Simulation summary

| formula | symmetry | system | functional | density of states within about 0.2 eV of the Fermi energy [states/eV per atom] |
|---|---|---|---|---|
| Ti2NbRu3 | P4/mmm | (110) surface, 8.7 Å film | r2SCAN+SOC | 0.610 |